First-principles data

PET-MAD-S 1.6 (machine-learned potential) run on ordered Ta8CuAuAl0.5Ga1.5 (I422), 3 GPa finished: cell volume per atom = 16.7 Å³/atom
r²SCAN run on Ti3IrNi3Si5 (R3m), biaxially strained by -1% in the (0001) plane finished: cell volume per atom = 14.6 Å³/atom
SevenNet-0 (machine-learned potential) run on AgAu3O4 (P1) finished: cell volume per atom = 16.7 Å³/atom
MACE-MPA-0 (machine-learned potential) run on Ge7Si6C (R3m), at 4 GPa finished: cell volume per atom = 19.6 Å³/atom
r2SCAN+D3(BJ) run on Hf3S4SeTe (P3m1), biaxially strained by +1.6% in the (0001) plane finished: cell volume per atom = 24.5 Å³/atom
rev-vdW-DF2 run on PAt3 (R-3), biaxially strained by -0.75% in the (0001) plane finished: cell volume per atom = 37.2 Å³/atom
PET-OMAD-S (machine-learned potential) run on AgTiSnS4 (Imma), -2% [001] uniaxial strain finished: cell volume per atom = 20.5 Å³/atom
r²SCAN run on TaMnPd6 (P4/mmm), 5 GPa finished: cell volume per atom = 14.7 Å³/atom
MS0 run on In3GaAl2As5P (Cm) finished: cell volume per atom = 25.2 Å³/atom
GGA-PBEsol run on ZnSe2 (Fm-3m) finished: cell volume per atom = 20.7 Å³/atom
r2SCAN+rVV10 run on HfNi2Al5 (I4/mmm), biaxially strained by -4.5% in the (001) plane finished: cell volume per atom = 13.4 Å³/atom
r²SCAN run on Y2Pt5Si2 (P4/mmm) finished: cell volume per atom = 17.1 Å³/atom
r²SCAN run on In4N3P (Cm), biaxially strained by +0.8% in the (001) plane finished: cell volume per atom = 18.0 Å³/atom
EAM (force field) run on W4Ta3Mo9 (Pm-3m), biaxially strained by +1.6% in the (110) plane finished: cell volume per atom = 16.4 Å³/atom
HSE run on ZnY2Pd3 (P4/mmm), biaxially strained by +1% in the (001) plane finished: cell volume per atom = 19.4 Å³/atom
SevenNet-0+D3(BJ) (machine-learned potential) run on C10H2F2O2S2 (C2/c) finished: cell volume per atom = 12.9 Å³/atom